{"formula": "distorted infinite-layer CaFeO2", "xc": "DFT (r2SCAN)", "volumetric mass density [g/cm3]": 4.26, "E_hull (compound itself excluded from the hull) [meV/atom]": 75, "cohesive energy per atom [eV atom⁻¹]": 5.39}
{"formula": "rhombohedral AgIO3 (silver(I) iodate)", "sg": "#148", "xc": "hybrid DFT (HSE06)", "calculated minimum direct band gap [eV]": 3.93, "experimental value": "AgIO3 (Pca21): band gap 3.4 eV (approximate value)"}
{"formula": "rhombohedral LiNiFe4O8", "sg": "#160", "xc": "r2SCAN+U", "volumetric mass density [g/cm3]": 4.84, "E_hull (compound itself excluded from the hull) [meV/atom]": 65}
{"formula": "cubic ZrH (zirconium monohydride)", "sg": "#200", "xc": "DFT (r2SCAN)", "current spin polarisation (positive for majority spin) [%]": 0.0}
{"formula": "Zr5Pt3C", "sg": "P63/mcm", "xc": "DFT (r2SCAN)", "net spin moment [Bohr magnetons per atom]": 0.00}
{"formula": "columbite-(Mn) (manganese(II) niobate)", "xc": "r2SCAN+U", "formation energy from the elements [eV atom⁻¹]": -2.86}
{"formula": "trigonal K4Pt3Sb2", "sg": "#164", "xc": "r2SCAN+rVV10", "volume per atom [Å³/atom]": 28.3}
{"formula": "Cs2BaNb4Se12", "sg": "Cm", "xc": "r2SCAN+rVV10", "net spin moment [Bohr magnetons per atom]": 0.00}